Calculated properties

formula; symmetry; system; method; result
orthorhombic RbInH₂; Cmcm; gap: HSE06, wavelength: 589, thickness: 500; an independent-particle absorption spectrum (r2SCAN, shifted to HSE06's gap); "theoretical height of the onset of absorption above the band gap 0.04 eV; spread of the onset of absorption between polarisations 2.23 eV; limiting solar efficiency of a film 500 nm thick 30.8 %; refractive index at 589 nm 2.54; birefringence at 589 nm 1.486"
triclinic NaSb₄F₁₃; P1; gap: HSE06, wavelength: 589, thickness: 500; an independent-particle absorption spectrum (r2SCAN+D3, shifted to HSE06's gap); "theoretical height of the onset of absorption above the band gap 0.31 eV; spread of the onset of absorption between polarisations 0.02 eV; absorption coefficient at 589 nm 0.00 per μm; limiting solar efficiency of a film 500 nm thick 0.0 %; refractive index at 589 nm 1.67; birefringence at 589 nm 0.075"
trigonal Ni₂P₂O₇; P-31m; gap: HSE06, wavelength: 589, thickness: 500; an independent-particle absorption spectrum (r2SCAN+U, shifted to HSE06's gap); "theoretical height of the onset of absorption above the band gap 0.05 eV; spread of the onset of absorption between polarisations 0.14 eV; absorption coefficient at 589 nm 0.00 per μm; limiting solar efficiency of a film 500 nm thick 0.0 %; refractive index at 589 nm 1.69; birefringence at 589 nm 0.038"
monoclinic Pd₃SeS₃Cl₂; Cm; gap: HSE06, wavelength: 2000, thickness: 500; an independent-particle absorption spectrum (r2SCAN+rVV10, shifted to HSE06's gap); "theoretical height of the onset of absorption above the band gap 0.58 eV; spread of the onset of absorption between polarisations 0.33 eV; absorption coefficient at 2000 nm 0.00 per μm; limiting solar efficiency of a film 500 nm thick 16.3 %; refractive index at 2000 nm 3.18; birefringence at 2000 nm 0.601"
hexagonal TiSbI₃Cl₄; P6₃mc; gap: HSE06, wavelength: 589, thickness: 500; an independent-particle absorption spectrum (r2SCAN+D4, shifted to HSE06's gap); "theoretical height of the onset of absorption above the band gap 0.03 eV; spread of the onset of absorption between polarisations 0.00 eV; absorption coefficient at 589 nm 0.00 per μm; limiting solar efficiency of a film 500 nm thick 12.3 %; refractive index at 589 nm 2.38; birefringence at 589 nm 0.199"
monoclinic Li₄ZrTiO₆; C2; gap: G0W0, wavelength: 589, thickness: 500; an independent-particle absorption spectrum (r2SCAN, shifted to G0W0's gap); "theoretical height of the onset of absorption above the band gap 0.39 eV; refractive index at 589 nm 2.00; birefringence at 589 nm 0.083"
CaH2; Fm-3m; gap: HSE06, wavelength: 589, thickness: 500; an independent-particle absorption spectrum (r2SCAN+rVV10, shifted to HSE06's gap); "theoretical height of the onset of absorption above the band gap 3.11 eV; spread of the onset of absorption between polarisations 0.00 eV; absorption coefficient at 589 nm 0.00 per μm; limiting solar efficiency of a film 500 nm thick 0.0 %; refractive index at 589 nm 1.93; birefringence at 589 nm 0.000"
triclinic Hg₇Ga₁₁Ge₇P₂₅; P1; gap: HSE06, wavelength: 827, thickness: 500; an independent-particle absorption spectrum (r2SCAN, shifted to HSE06's gap); "theoretical height of the onset of absorption above the band gap 0.23 eV; refractive index at 827 nm 3.61; birefringence at 827 nm 0.125"
TiOI; Pmmn; gap: HSE06, wavelength: 589, thickness: 500; an independent-particle absorption spectrum (r2SCAN+U+rVV10, shifted to HSE06's gap); "theoretical height of the onset of absorption above the band gap 0.78 eV; refractive index at 589 nm 2.39; birefringence at 589 nm 0.118"
cubic Ba₂CrRuO₆; Fm-3m; gap: own, wavelength: 589, thickness: 500; r2SCAN+U; "theoretical height of the onset of absorption above the band gap 0.40 eV; theoretical Kane energy of the transition across the least direct gap 0.00 eV; spread of the onset of absorption between polarisations 0.00 eV; absorption coefficient at 589 nm 12.36 per μm; limiting solar efficiency of a film 500 nm thick 21.9 %; refractive index at 589 nm 2.57"
thortveitite-type Mn₂V₂O₇; -; gap: HSE06, wavelength: 589, thickness: 500; an independent-particle absorption spectrum (r2SCAN+U, shifted to HSE06's gap); "theoretical height of the onset of absorption above the band gap 0.07 eV; spread of the onset of absorption between polarisations 0.05 eV; absorption coefficient at 589 nm 0.00 per μm; limiting solar efficiency of a film 500 nm thick 17.2 %; refractive index at 589 nm 2.76; birefringence at 589 nm 0.430"
monoclinic CrWCl₆; P2/m; gap: own, wavelength: 589, thickness: 500; r2SCAN+U; "theoretical height of the onset of absorption above the band gap 1.10 eV; theoretical Kane energy of the transition across the least direct gap 0.00 eV; spread of the onset of absorption between polarisations 0.27 eV; absorption coefficient at 589 nm 0.08 per μm; limiting solar efficiency of a film 500 nm thick 3.7 %; refractive index at 589 nm 1.85"